Computed values

amorphous InGaZnO4, O atom (bonded to 2 In, 1 Ga and 1 Zn; 2.77 Å from the defect) at an O vacancy holding one H (charge +1; as H on metal; the missing O was bonded to 1 In, 1 Ga and 1 Zn; nearest metals In at 1.9 Å, Ga at 2.3 Å, Zn at 2.4 Å, In at 2.8 Å and In at 3.4 Å) by HSE06 on r²SCAN geometries (remark: such values missed their lab check; a learned potential made the glass) → NQCC C_Q for ¹⁷O -3.02 MHz
amorphous In-Zn mixed oxide with a molar In-to-Zn ratio of 2:1, O atom (bonded to 3 In and 1 Zn; 1.97 Å from the defect) at an O vacancy (charge +2; the missing O was bonded to 3 In and 1 Zn; nearest metals Zn at 1.9 Å, In at 2.1 Å, In at 2.4 Å, In at 2.9 Å and In at 3.3 Å) by HSE06 on r²SCAN geometries (remark: such values missed their lab check; a learned potential made the glass; includes a lasting rearrangement of the glass) → NQCC C_Q for ¹⁷O -3.01 MHz
amorphous-phase In2O3, O atom (bonded to 3 In; 2.42 Å from the defect) at interstitial H (charge +1; as a hydroxyl; nearest metals In at 2.5 Å, In at 2.6 Å, In at 2.7 Å, In at 2.8 Å and In at 3.0 Å) by LAK on r²SCAN geometries (remark: such values missed their lab check; a learned potential made the glass) → NQCC C_Q for ¹⁷O 4.78 MHz
amorphous-phase Ga2O3, O atom (bonded to 3 Ga; 3.65 Å from the defect) at an O vacancy (charge 0; the missing O was bonded to 3 Ga; nearest metals Ga at 1.3 Å, Ga at 1.7 Å, Ga at 3.0 Å, Ga at 3.2 Å and Ga at 3.3 Å) by LAK on r²SCAN geometries (remark: such values missed their lab check; a learned potential made the glass; includes a lasting rearrangement of the glass) → NQCC C_Q for ¹⁷O 5.46 MHz